Compound	Space group	Method	Result
PaFe2B6	Immm	r2SCAN meta-GGA	saturation magnetisation μ_0M_s 0.42 T; degree of spin polarisation at the Fermi energy -9 %
barium yttrium cobalt oxide Ba$_4$YCo$_3$O$_{12}$	Cm	r2SCAN+U	saturation magnetisation μ_0M_s 0.17 T
Zr-V-Mn compound Zr$_2$VMn$_3$	R$\bar{3}$m	r2SCAN meta-GGA	saturation magnetisation μ_0M_s 0.48 T; degree of spin polarisation at the Fermi energy -2 %
nickel gold telluride NiAuTe$_4$	P2/m	r2SCAN+rVV10	saturation magnetisation μ_0M_s 0.030 T; degree of spin polarisation at the Fermi energy 8 %
barium manganese titanium oxide BaMn$_3$Ti$_{18}$O$_{38}$	P$\bar{1}$	r2SCAN+U	saturation magnetisation μ_0M_s 0.19 T
potassium lithium zinc fluoride KLi$_4$Zn$_3$F$_{12}$	Im$\bar{3}$	r2SCAN meta-GGA	saturation magnetisation μ_0M_s 0.056 T; degree of spin polarisation at the Fermi energy -100 %
calcium lanthanum vanadium oxide CaLa$_2$VO$_6$	R$\bar{3}$	r2SCAN+U	saturation magnetisation μ_0M_s 0.088 T
Sc-Fe-Pt compound Sc$_2$FePt	P4/mmm	r2SCAN meta-GGA	saturation magnetisation μ_0M_s 0.23 T; degree of spin polarisation at the Fermi energy -43 %